Calculated properties

Within r²SCAN with HSE06 band edges, Ag at an interstitial site (Ag_i) in α-CaF2 (in the growth that favours it most, with chemical potentials relative to the elements of 0 eV for Ag) (remark: a lower state may be missing; the guest may have taken a host atom's site; not checked against measurements) is found to have a formation energy at the VBM for charge state -1 of 13.20 eV.
Within LAK on r²SCAN geometries, an H atom (of a hydroxyl; nearest O at 1.014 and 1.55 Å; its O has Zn at 1.94 Å (which has 4 O), Zn at 1.97 Å (4 O), Zn at 2.40 Å (4 O)) at interstitial H (charge +1; as a hydroxyl; nearest metals Zn at 2.3 Å, Zn at 2.4 Å, Zn at 2.5 Å, Zn at 2.6 Å and Zn at 3.1 Å) in amorphous In-Zn-O with In:Zn = 1:5 (remark: such values missed their lab check, which had only other elements; a learned potential made the glass) is found to have an electric quadrupole coupling constant C_Q of the ²H nucleus of 0.156 MHz and a η_Q of 0.08.
Within HSE06 ΔSCF on r²SCAN+rVV10 geometries, a surface As atom (bonded to 2 Ga, and to O of the adsorbate; 0.2 Å above the adsorbate-free surface's top heavy atom) beside adsorbed atomic O on bare GaAs(110) (coverage 0.74 per nm²) (remark: its lab check passed, but had no case like this; its calibration, in a metal, may not carry over; a bond of the surface opens) is found to have a binding energy E_b of the arsenic 3d5/2 level with respect to the vacuum level of the surface without adsorbates (calibrated to one measured line) of 46.26 eV.
Vanadium (V, which isn't a vacancy) on Hf's site in monoclinic HfO2 (P21/c) (charge -2, spin 3/2, about C1 symmetry, nucleus: O with 2 Hf at 1.98 to 2.06 Å and 1 V at 2.15 Å, 2.15 Å from the atom with the most spin) was studied in hybrid DFT (HSE06), where its p contribution to the site's PAW-sphere spin magnetisation equals -0.003 electrons.
Within rev-vdW-DF2, D0₂₃-ZrAl3(110) (Al-terminated) with an adlayer of I atoms (1.47 nm² cell) (remark: the surface itself rearranges; at best metastable in rev-vdW-DF2; may be far too high, as forms that rebuild the surface were set aside) is found to have a work function Φ at 7.5 nm⁻² of 5.01 eV and an adsorbate Bader charge, averaged over the adlayer, at 7.5 adsorbates/nm² of -0.64 e.
Within harmonic transition-state theory on RPBE//rev-vdW-DF2, Co(CO)3(NO)* → Co(CO)2(NO)* + CO* on Cl-precovered (6.8 nm⁻²) Co/Si-terminated CoSi(100) (1.17 nm² cell) (remark: the surface itself rearranges; the layer rearranges into a higher form than its reference, and a lower one may exist; may be too fast, as any rise to the separated fragments isn't counted) is found to have a decadic logarithm of the reactive sticking coefficient at 300 °C in the absence of blocking by the layer of -27.3.
a substitutional nitrogen impurity (N_O) in an amorphous oxide of In and Ga in the atomic ratio 1:5 (at an O site originally bonded to Ga at 1.86 Å, Ga at 1.89 Å, In at 2.08 Å, Fermi level at the conduction band minimum, against ½N2 and ½O2) was studied in HSE06 (relaxed in HSE06) (remark: a learned potential made the glass; not checked against measurements, and a related check on crystals missed; one site in one model; includes a lasting rearrangement of the glass), where its E_f (q = +1) equals 6.76 eV.
Within harmonic transition-state theory on r²SCAN+rVV10//rev-vdW-DF2, ligand dissociation Al(acac)(CH3)2* → Al(acac)(CH3)* + CH3* on the Ni(111) surface (acac: acetylacetonate) (remark: the same calculation in rev-vdW-DF2 missed its lab check on barriers; DFT didn't follow the whole path) is found to have a log10(k_rev/s⁻¹) at 300 °C, per site at unit coverages of 5.3 and a log10 of the reactive sticking coefficient at 300 °C of 0.0.
An O atom (bonded to 4 Zn; 4.00 Å from the defect) at an O vacancy holding one H (charge +1; as H on metal; the missing O was bonded to 5 Zn; nearest metals Zn at 1.9 Å, Zn at 2.3 Å, Zn at 2.3 Å, Zn at 2.4 Å and Zn at 2.7 Å) in amorphous Ga-Zn oxide (Ga:Zn = 1:5) was studied in HSE06 on r²SCAN geometries (remark: such values missed their lab check; a learned potential made the glass), where its nuclear quadrupole coupling constant C_Q of ¹⁷O equals 1.94 MHz.
monoclinic (P21/c) ZrO2 with Sc on 12.5% of the cation sites and Mo on 6.25% of the cation sites (stress-free, one quasi-random Zr26Sc4Mo2O64 cell) was studied in HSE06 on r²SCAN+rVV10 geometries (remark: not checked against measurements), where its calculated electronic band gap (counting any defect levels) equals 3.03 eV.
a substrate-free Hf0.5Zr0.5O2 film with a thickness of 8 cation layers, cut parallel to the (011) plane of the polar Pca21 crystal (polar axis c, Hf and Zr in alternate planes, at -1.5% biaxial strain, bare) was studied in r²SCAN+rVV10 (remark: not checked against measurements; it may have no barrier to the lower form; only metastable; the k-mesh can miss a band edge), where its ionization energy (IE) of the surface toward which the polarization points equals 4.45 eV, its ionisation energy I of the surface with negative bound charge equals 6.49 eV, its electron affinity E_vac − E_C on the side with positive bound polarization charge equals 1.75 eV, its depth of the conduction band minimum below the vacuum level of the negative polar face equals 3.79 eV and its calculated electronic band gap (counting any surface states) equals 2.70 eV.
the P6₃mc phase of GaN with 1.39% of its gallium atoms replaced by yttrium (6.1×10²⁰ cm⁻³) (periodic array of neutral dopants, at the undoped r2SCAN lattice, no spin-orbit coupling) was studied in TASK on r²SCAN geometries (remark: not checked against measurements), where its number of itinerant carriers in the host bands per dopant equals 0.00.
the surface reaction Ir(CH2CHCH2)3_ads → Ir(CH2CHCH2)2(CH2CHCH)_ads + H_ads on Ir(211) with 2.2 × 10¹⁴ cm⁻² of preadsorbed CH2CHCH2 (1.82 nm² cell) was studied in r²SCAN+rVV10//rev-vdW-DF2 (remark: the same calculation in rev-vdW-DF2 missed its lab check on clean surfaces' barriers), where its E_TS − E_IS, with the adsorbed reactant as initial state equals 0.22 eV, its E_TS − E(gas-phase reactant) equals -3.11 eV and its transition-state energy relative to that on the clean surface, both referenced to the gas phase equals 3.04 eV.
Within RPBE, an ordered alloy formed by replacing 1 out of every 16 Ge atoms with P in Ge (Fd-3m, no. 227) (neutral Ge15P cell of symmetry R3m, in tension along [111], other stresses relaxed) is found to have a true stress in tension at 1% strain of 0.66 GPa, a true stress in tension at 2.5% strain of 2.02 GPa, a true stress in tension at 5% strain of 4.14 GPa, a true stress in tension at 7.5% strain of 6.00 GPa, a true stress in tension at 10% strain of 7.54 GPa and a true stress in tension at 12.5% strain of 8.69 GPa.
Within harmonic transition-state theory on rev-vdW-DF2, CHNH2* → CHNH* + H* on η2-CuAl(001) (Al/Cu-terminated, axis convention b < c < a) (remark: this method missed its lab check on barriers) is found to have a decadic logarithm of the forward rate coefficient in s⁻¹ at 200 °C of 4.7, a decadic logarithm of the forward rate coefficient in s⁻¹ at 300 °C of 6.2, a decadic logarithm of the forward rate coefficient in s⁻¹ at 400 °C of 7.3 and a log10(k_rev/s⁻¹) at 300 °C, per site at unit coverages of 3.0.
Within hybrid DFT (HSE06), Pt replacing Al (Pt_Al) in AlN (charge 0, spin 3/2, about C3v symmetry, nucleus: Al with 4 N at 1.88 to 1.89 Å, 3.14 Å from the atom with the most spin, mean of 3 alike) (remark: the isotropic part lacks core polarization) is found to have a smallest-magnitude principal component of A(²⁷Al) of -0.14 MHz, an intermediate-magnitude principal component of A(²⁷Al) of -0.77 MHz and a ²⁷Al principal hyperfine constant A_ii (largest in magnitude) of 0.98 MHz.
Within PBEsol (partly with r²SCAN force constants) + T-matrix and Boltzmann transport, Ru replacing Ga (Ru_Ga) in GaP (charge +1, no free-carrier scattering, 1e20 defects/cm³) (remark: the same calculation in r2SCAN missed its lab check on dopants that give free carriers; the defect's scattering is probably a little low; from a small supercell, whose images affect the defect strongly) is found to have a mode-averaged phonon-defect scattering rate at ν = 0.5 THz of 0.0042 ns⁻¹, a mode-averaged phonon-defect scattering rate at ν = 1 THz of 0.056 ns⁻¹, a mode-averaged phonon-defect scattering rate at ν = 1.5 THz of 0.35 ns⁻¹, a mode-averaged phonon-defect scattering rate at ν = 2 THz of 3.0 ns⁻¹ and a mode-averaged phonon-defect scattering rate at ν = 3 THz of 22 ns⁻¹.
Within RPBE ΔSCF on r²SCAN+rVV10 geometries, a C atom (in CH3Si; bonded to 3 H and Si) of reacted SiMeCl3 (split into CH3Si (on Mo) and 3 × Cl (on Mo)) on Mo(110) (clean surface) (coverage 0.89 per nm²) (remark: not checked against measurements; other products may be lower) is found to have a core-level C 1s binding-energy shift (relative to C bonded to 3 H and Si in gaseous SiMeCl3, after adding the adsorbate-free surface's work function) of -2.28 eV.
thermally driven ALD of Al3Ti on (110)-oriented, Al-terminated Al3Ti with the pulse sequence TiF4 → AlH3(N(CH3)3) (doses: 10 Pa for 2 s then 100 Pa for 10 s, with 5 s purges) was studied in a mean-field microkinetic model on rev-vdW-DF2 (worse than guessing on published processes) (remark: this model missed its lab check; some by-products' volatility is assumed; saturation is unsure, as dense layers rebuild the surface; the cycles deposit an excess of the co-reactant's metal, off the film's composition, with solid AlN favoured; the amount may depend on the film's assumed reach; the co-reactant alone keeps depositing its own metal; not yet steady; the outcome rests on a by-product's vapour pressure, which is very unsure), where its net number of Al atoms deposited per unit area per cycle at 400 °C equals 32000 atoms/nm².
Within DFT-LDA, a bilayer of MoSiGeN4 (N-Ge-N-Mo-N-Si-N from the bottom) on WSi2N4 sliding from AbBcBbA BcCaCcB to AbBcBbA CaAbAaC stacking (sites lettered from the bottom, anions in capitals, strained to a common lattice) (remark: not checked against measurements; the LDA lacks long-range dispersion) is found to have an interlayer binding energy (in AbBcBbA BcCaCcB stacking) of 9.99 meV/Å².
Within rev-vdW-DF2 with HSE06 band edges, Bi replacing Se (Bi_Se) in 2H-MoSe2 (with the pure elements as reservoirs) (remark: not checked against measurements) is found to have a defect formation energy at mid-gap of 1.86 eV and a stable charge state q at midgap E_F of -1 e.
The O atom (of those within 4 Å) whose 1s level changes most at an O vacancy (charge +2) in amorphous In-Ga-Zn oxide (In:Ga:Zn = 1:3:6) was studied in LAK with a full core hole on r²SCAN geometries (remark: such values missed their lab check; a learned potential made the glass; some sites aren't minima in HSE06; most sites include a lasting rearrangement of the glass), where its E_onset(defect) − E_onset(defect-free) for the O K edge of the same atom, averaged over the 3 sites bound to 1 Ga and 2 Zn equals -0.51 eV, its E_onset(defect) − E_onset(defect-free) for the O K edge of the same atom, averaged over the 6 sites bound to 1 Ga and 3 Zn equals 0.05 eV, its averaged shift in the absorption threshold energy of the O K edge relative to the same atom without the defect, 4 sites bonded to 1 In, 1 Ga and 1 Zn equals -0.46 eV, its averaged shift in the absorption threshold energy of the O K edge relative to the same atom without the defect, 7 sites bonded to 1 In, 1 Ga and 2 Zn equals -0.03 eV, its E_onset(defect) − E_onset(defect-free) for the O K edge of the same atom, averaged over the 3 sites bound to 1 In and 3 Zn equals -0.08 eV and its edge-onset shift of the O K-edge X-ray absorption, same atom with versus without the defect, mean over 3 sites bonded to 4 Zn equals 0.02 eV.
An In atom (bonded to 5 O at 2.07 to 2.19 Å; 2.7 Å from the defect's centre; 6.1 Å into the amorphous InGaZnO4 from the interface) at an O vacancy with added 2 H (charge +4; 6.3 Å into the amorphous InGaZnO4 from the interface) in a stack of amorphous Al2O3 on amorphous InGaZnO4 was studied in HSE06 ΔSCF (remark: atoms' shifts narrowly missed their lab check; one small model of the interface; includes a wider rearrangement of the stack; an unsure alignment; the passivant doesn't stay bonded at the defect), where its In 3d chemical shift relative to the same atom in the absence of the defect equals 0.73 eV.
Within PBEsol ΔSCF on HSE06 geometries, an O atom (bonded to 2 Si at 1.59 to 1.60 Å with an angle of 155°; 2.5 Å from the defect's centre; 2.1 Å into the amorphous SiO2 from the interface) at interstitial H (charge -1; 4.1 Å into the amorphous SiO2 from the interface) in a stack of monoclinic HfO2(001) film on an amorphous SiO2 substrate (remark: atoms' shifts narrowly missed their lab check; one small model of the interface) is found to have an O 1s chemical shift relative to the same atom in the absence of the defect of -0.49 eV, an O 1s initial-state shift referenced to the same atom without the defect of -0.41 eV and a contribution of final-state screening to the oxygen 1s XPS shift compared with the same atom without the defect of -0.08 eV.